First-principles data

Compound, Space group, Case, Functional, Remark, Isotropic component of the ¹⁷⁷Hf hyperfine tensor [MHz], Dipolar ¹⁷⁷Hf hyperfine coupling constant T (A∥ = a_iso + 2T) [MHz]
HfO2, Pca21, "Sr on Hf's site next to Ta on Hf's site, charge -2, spin 1/2, about C1 symmetry, nucleus: Hf with 7 O at 1.95 to 2.28 Å, 3.96 Å from the atom with the most spin", DD-PBE0 on HSE06 geometries, hardly checked against measurements for such a metal; the electron may be partly the host's own; the isotropic part lacks core polarization, 6.72, 0.51